* ordered Hf0.5Zr0.5O2 [P21], W_{Hf} defect, atomically ordered alloy: DFT-HSE06 highest stable charge q 2 e, lowest stable net charge -4 e
* Ni(CO)4* → Ni(CO)3* + CO* step on the Ni/Si-terminated NiSi(010) slab (bulk axes ordered b < a < c): harmonic transition-state theory on r2SCAN+rVV10//rev-vdW-DF2 (remark: the same calculation in rev-vdW-DF2 missed its lab check on barriers; it probably has a faster way to split) log10 of the forward rate constant in s⁻¹ at 200 °C 9.8, log10 of the forward rate constant in s⁻¹ at 300 °C 10.3, log10 of the forward rate constant in s⁻¹ at 400 °C 10.7, log10 kb (s⁻¹ per site, unit coverages) at 300 °C 2.5, log10 of the reactive sticking coefficient at 300 °C 0.0
* R-type H-MoTe2 homobilayer with AbA BcB registry, strain: -1% biaxial, stacking order: bottom → top, anions: uppercase: DFT (LDA) (remark: not checked against measurements) VBM energy with the top-side vacuum level set to zero -5.096 eV, conduction band minimum relative to the top vacuum level -4.123 eV
* a-InGaZnO (In:Ga:Zn = 1:1:2), O atom (bonded to 2 In and 2 Zn; 3.63 Å from the defect) at interstitial H (charge -1; as H on metal; nearest metals Zn at 1.7 Å, Zn at 1.7 Å, Ga at 2.5 Å, Zn at 3.0 Å and Ga at 3.2 Å): DFT-r2SCAN (remark: such values missed their lab check; a learned potential made the glass; usually not the lowest form at this charge; the sign means little, as η is near 1) NQCC C_Q for ¹⁷O -3.11 MHz, EFG tensor asymmetry 0.96
* Si(OH)2F–OSi(OH)3 + H2O (aqueous Si–O cleavage assisted by H2SO4, SiO2 cluster model), 3 extra explicit H2O, [preassociated etchant] = 1 M, associative mechanism: ωB97M-V/C-PCM//B3LYP-D4 (remark: this method missed its lab check) G_rel of the reactant complex (RC) at 25 °C, with the infinitely separated reactants set to zero -0.4 kJ/mol, free energy of the Si–O bond-forming transition state TS1 relative to the isolated reactants at 25 °C 47.8 kJ/mol, free-energy difference at 25 °C (first intermediate, an adduct, minus separated reactants) 39.5 kJ/mol, TS2 free energy referenced to the free reactants (H-transfer step, T = 25 °C) 65.5 kJ/mol, Gibbs energy ΔG of the 2nd intermediate (addition complex) relative to the infinitely separated reactants at 25 °C 51.7 kJ/mol, Gibbs free energy of TS3 (H transfer) relative to the separated reactants at 25 °C 65.2 kJ/mol
* AlN (wurtzite), Sc content 25% of cation sites, (0001)-oriented film at +1% biaxial strain, single Al36Sc12N48 special quasirandom structure, lowest unconstrained polarization-switching path found for 48 formula units: DFT (LDA) (remark: not checked against measurements) polarisation switching barrier 69.2 meV per formula unit
* CHNH2 adsorbate on RuAl(100), Al-terminated: r2SCAN+rVV10//rev-vdW-DF2 (remark: the same calculation in rev-vdW-DF2 missed its lab check) formation energy relative to CH4(g), NH3(g) and H2(g) 1.64 eV
* Ti-doped tetragonal ZrO2 (P42/nmc) with 18.8% of the cation sites substituted, fully relaxed, single Zr26Ti6O64 SQS: DFT-HSE06 (remark: not checked against measurements; the tetragonal cell is distorted, and is tetragonal only on average) smallest pseudocubic lattice constant 5.044 Å, bpc (apc ≤ bpc ≤ cpc) 5.054 Å, length of the longest pseudocubic cell edge 5.279 Å
* bare amorphous InGaZnO4, surface O atom (bonded to Ga, Zn and In, and to Hf of the adsorbate; 1.7 Å below the adsorbate-free surface's top heavy atom) beside intact adsorbed Hf(NMe2)4, coverage 0.86 per nm²: PBEsol ΔSCF on r2SCAN+rVV10 geometries (remark: its lab check passed, but had no case like this; one small patch, and a learned potential made the glass; partly dissociated, with a bond stretched by over 18%) O 1s binding energy (referenced to the vacuum level of the adsorbate-free surface, calibrated to one measured line) 536.05 eV, O 1s binding energy shift relative to the substrate peak -0.04 eV
* bare TiN(100), MoO2Cl2 adsorbed on a full inhibitor layer of trichloro(propyl)silane (bound by Si(nPr)Cl3 → SiC3H7Cl2* + Cl*; 1.7 per nm²), less one molecule per cell,, 1.78 nm² cell: r2SCAN+rVV10 (remark: its electronic state is in doubt) nearest-neighbor distance from the molecule's O to surface Ti 1.87 Å, nearest-neighbor distance from the molecule's Mo to surface N 2.01 Å, vertical position of the precursor's Mo atom relative to the topmost non-hydrogen atom of the unperturbed layer, positive above -3.7 Å, Bader charge of the adsorbate -1.45 e
* interstitial Cl in amorphous In-Ga-Zn oxide (In:Ga:Zn = 1:3:6), at a site where it rests at charge -1 as a chloride ion, with Cl bonded to In at 2.46 Å, Zn at 2.50 Å, Zn at 2.53 Å, Zn at 2.73 Å, Fermi level at the conduction band minimum, against ½Cl2: HISS (remark: a learned potential made the glass; not checked against measurements; one site in one model) formation energy in charge state -1 -2.00 eV
* Mo(110): NCCN* → 2 CN*: harmonic transition-state theory on r2SCAN+rVV10//rev-vdW-DF2 (remark: the same calculation in rev-vdW-DF2 missed its lab check on barriers) log10 of the forward rate constant in s⁻¹ at 200 °C 8.8, log10 of the forward rate constant in s⁻¹ at 300 °C 9.6, log10 of the forward rate constant in s⁻¹ at 400 °C 10.2, log10 kb (s⁻¹ per site, unit coverages) at 300 °C -0.5
* unsupported 6-cation-layer HfO2 (100) slab cleaved from the antipolar Pbca phase, ε∥ = -1.5% (biaxial), both faces clean, (hkl) in the 10.0 × 5.2 × 5.0 Å setting: one-shot HSE06 on r2SCAN+rVV10 orbitals and geometries (remark: this method missed its lab check; the k-mesh can miss a band edge) IE from the bulk valence band edge (higher-E_vac face) 8.96 eV, IP (bulk VBM, lower-vacuum-level side) 8.61 eV
* I41/amd TiO2 (anatase) as a freestanding (101) slab 4 cation layers thick, εxx = εyy = -2%, clean slab: r2SCAN+rVV10 (remark: not checked against measurements; the k-mesh can miss a band edge) electron affinity measured from the bulk EC to the mean of the two surface vacuum levels 5.09 eV
* gaseous HfCp(NMe2)3, name: (cyclopentadienyl)tris(dimethylamido)hafnium: ωB97X-D3(BJ) zero-point energy correction 9.005 eV
* bare Cu(111), reaction Hf(OtBu)4 → Hf(OtBu)3* + OtBu* (Hf(OtBu)4 = tetrakis(tert-butoxo)hafnium) at a full inhibitor layer of butylphosphonic acid (bound by BuPO3H2 → PC4H10O3* + ½ H2; 5.4 per nm²), less one molecule per cell,, 1.48 nm² cell: optB88-vdW//r2SCAN+rVV10 (remark: not checked against measurements; a surface atom is drawn up, over an unknown barrier; from a constrained structure, not a true saddle; the inhibitors move aside, over an unknown barrier; the reference layer relaxed to a lower form) ETS − E(separated reactants) 2.23 eV, reaction barrier from the adsorbed state 3.34 eV, ΔETS, inhibited minus uninhibited surface, each at its best site 2.99 eV
* F substituting for one Si atom in the outermost atomic layer of Si-terminated Mo3Si(110), F moves off-site on relaxation: RPBE on rescaled rev-vdW-DF2 geometries (remark: the same calculation in rev-vdW-DF2 missed its lab check on pure metals) energy to replace one silicon atom with fluorine, referred to gaseous HF less half a molecule of H2 and to solid silicon 1.41 eV, energy of the impurity at this site relative to the same kind of site 3.2 Å deep (negative means more stable here) -3.79 eV
* SiO2 (amorphous, dried, strained and exposed Si, free OH: 1.4/nm²), F atom (bonded to Si of the surface; F-surface Si 1.58 Å) of reacted NF3 (split into FNO (with O from the slab, with no bond to the surface) and 2 × F (on Si)), at a coverage of 0.69/nm²: r2SCAN on r2SCAN+rVV10 geometries (remark: one small patch, and a learned potential made the glass; the surface is metastable, as it has a lower form; other products may be lower) Bader atomic charge q(F) in the electronic ground state -0.84 e, atoms-in-molecules (AIM) charge on F with the core vacancy present and its charge counted -0.02 e, number of electrons gained by the adsorbate on core-hole formation from Bader analysis, which overestimates the charge transfer 0.18
* Co adatom on a freestanding 2H-MoSe2 monolayer: DFT-HSE06 (remark: not checked against measurements) binding energy of the free neutral atom to the sheet (positive if bound) 0.92 eV
* EtSH adsorbed on bare monoclinic WO3(001), associative (non-dissociative) adsorption at 0.92 nm⁻²: r2SCAN+rVV10 (remark: not checked against measurements) energy of adsorption, negative when adsorption is favorable -1.14 eV
* gaseous SnCl(OH)3, name: chlorotrihydroxotin: binary-encounter-Bethe (BEB) theory on Hartree-Fock orbitals with an ωB97M-V threshold (remark: not checked against measurements) electron-impact ionization rate constant (Maxwellian EEDF, Te = 2 eV) 1.1e-16 m³/s, electron-impact ionization rate constant (Maxwellian EEDF, Te = 3 eV) 1.3e-15 m³/s, electron-impact ionization rate constant (Maxwellian EEDF, Te = 5 eV) 1e-14 m³/s, electron-impact ionization rate constant (Maxwellian EEDF, Te = 10 eV) 6.4e-14 m³/s
* gaseous Hf(OH)3, name: trihydroxohafnium: r2SCAN-D4//ωB97X-D3(BJ) (remark: not checked against measurements) IP_vert 6.76 eV, first adiabatic ionization energy 6.46 eV, E(neutral) − E(anion) with both at the neutral equilibrium geometry 0.14 eV, adiabatic electron affinity EA_ad 0.34 eV, vertical electron detachment energy of the anion 0.97 eV
* BuSH adsorbed on amorphous Si2N2O with 1.7 NH2, 3.4 OH and 3.4 NH per nm², associative (non-dissociative) adsorption at 0.85 nm⁻²: r2SCAN+rVV10 (remark: not checked against measurements; one small patch, and a learned potential made the glass; the surface is metastable, as it has a lower form) energy of adsorption, negative when adsorption is favorable -0.72 eV
* NH3 adsorbed on Ru(0001) precovered with 1.3 (EtCp) per nm², 1.59 nm² cell: rev-vdW-DF2 (remark: this method missed its lab check on clean surfaces) Ead (negative = bound) -1.00 eV
* H_i close to the Si(001)–Si4O5N2 boundary, 2.5 Å into the Si from interface 2, bonded to 2 Si at charge +1, bonded to 1 Si at charge -1, Fermi level at the VBM of Si, against H2 molecules: DFT-HSE06 (remark: one site in one model; not checked against measurements) defect formation energy in charge state 0 1.33 eV
* the gas-phase reaction CoCp(CO) + SiF(OH)(OSiH3)2 → CoH(OSiF(OSiH3)2)Cp(CO), second reactant: a molecular model of a silanol beside a fluoride; surface modeled: silica: ωB97X-D3(BJ) (remark: a species has a lower, rearranged form) entropy of reaction at 298 K and 1 bar -230.7 J/(mol K), zero-point vibrational energy contribution to the heat of reaction 5.2 kJ/mol
* a-InGaZnO (In:Ga:Zn = 5:1:6), O atom (bonded to 3 In; to 3 In and 1 Zn without the defect; 2.25 Å from the defect) at an O vacancy (charge +2; the missing O was bonded to 4 In; nearest metals In at 1.7 Å, In at 2.1 Å, In at 2.3 Å, In at 2.5 Å and Zn at 3.2 Å): LAK on r2SCAN geometries (remark: such values missed their lab check; a learned potential made the glass; includes a lasting rearrangement of the glass) NQCC C_Q for ¹⁷O 4.24 MHz
* single gas-phase pair of neutral B atoms, collision: head-on, energy: CM frame, electronic state: lowest found: scalar-relativistic Hartree-Fock (remark: not checked against measurements) minimum interatomic separation R_min in a collision at 1 eV 1.155 Å, minimum interatomic separation R_min in a collision at 3 eV 1.098 Å, minimum interatomic separation R_min in a collision at 10 eV 0.970 Å, minimum interatomic separation R_min in a collision at 30 eV 0.747 Å, minimum interatomic separation R_min in a collision at 100 eV 0.4712 Å, minimum interatomic separation R_min in a collision at 300 eV 0.3003 Å
* gas-phase dissociative electron attachment e⁻ + ScCl2(SMe) → ScCl(SMe) + Cl⁻: ωB97M-V//ωB97X-D3(BJ) (remark: not checked against measurements; unsure, as CCSD(T) disagrees) thermodynamic threshold energy at 0 K 1.65 eV
* isolated neutral Sc–Sn diatomic system, putative electronic ground state: scalar-relativistic r2SCAN energy of the HOMO with the atoms 0.6 Å apart -3.76 eV, energy of the HOMO with the atoms 0.7 Å apart -3.21 eV, energy of the HOMO with the atoms 0.8 Å apart -2.26 eV, energy of the HOMO with the atoms 0.9 Å apart -3.67 eV, energy of the HOMO with the atoms 1 Å apart -3.68 eV, energy of the HOMO with the atoms 1.1 Å apart -3.64 eV
* the gas-phase ion-pair formation e⁻ + AlCl2(NHtBu) → AlCl2⁻ + NHtBu⁺ (rearranged) + e⁻: r2SCAN-D4//ωB97X-D3(BJ) (remark: not checked against measurements) thermodynamic threshold energy at 0 K 6.96 eV
* isolated neutral I–Ir diatomic system, lowest state found, referenced to the free atoms: scalar-relativistic MP2 (remark: not checked against measurements) interaction energy ΔE_int at 0.5 Å 4368.2 eV, interaction energy ΔE_int at 0.6 Å 2439.4 eV, interaction energy ΔE_int at 0.7 Å 1409.1 eV, interaction energy ΔE_int at 0.8 Å 837.4 eV, interaction energy ΔE_int at 0.9 Å 518.1 eV, interaction energy ΔE_int at 1 Å 328.7 eV